Calculated properties

At the DFT-r2SCAN level, Pt6SbS11 (space group #10) shows a theoretical density of 7.17 g/cm^3, an energy above the convex hull of competing phases of 33 meV/atom and a cohesion energy of 4.26 eV per atom.
According to DFT-HSE06, RhSi4O8N2Br (space group #11) has a calculated band-gap energy of 2.51 eV.
According to r2SCAN+U, MgMn(CO3)2 (space group R-3) has a theoretical density of 3.38 g/cm^3 and an energy above the convex hull of competing phases of -1 meV/atom.
At the DFT-r2SCAN level, In2MoO6 (space group #60) shows a net spin moment of 0.00 μB/atom.
At the DFT-r2SCAN level, Sr2CuNb5O10 (space group Pma2) shows a calculated band-gap energy of 1.03 eV.
According to DFT-HSE06, BaZn2N2 (space group #141) has a calculated Eg^dir of 1.89 eV.
According to Boltzmann equation in the hybrid HSE06, ordered In0.5Al0.5N (space group #122) (temperature: 300) has a directionally averaged HSE06 κL at 300 K of 59.0 W/m·K, a LTC in the most thermally resistive direction at 300 K from the phonon Boltzmann equation at the HSE06 level of 54.43 W/m·K, a κph anisotropy ratio (max/min, 300 K, HSE06-BTE) of 1.12, a mean relative phonon linewidth at 300 K (BTE, HSE06) of 0.40 % and a coherence fraction κC/κL at 300 K (HSE06, BTE) of 0.00 %.
At the DFT-r2SCAN level, Ti4B4CN (space group #166) shows a resistivity ρ at 300 K of 18.0 μΩ-cm.
At the r2SCAN with the gap of HSE06, with independent particles level, SrLuNiH5 (space group #11) shows a film extinction coefficient at 193 nm of 1.13 and a film refractive index at 193 nm of 2.34.
At the DFT-r2SCAN level, Si11As7 (space group P2/m) shows a formation energy of -0.07 eV per atom.
At the r2SCAN+rVV10 level, IrBe2 (space group Fddd) shows a theoretical density of 11.57 g/cm^3, a cohesion energy of 5.61 eV per atom and a total DOS at the Fermi energy of 0.502 per eV per atom.
According to DFT-HSE06, MgAlSbTe (space group #33) has a net spin moment of 0.00 μB/atom.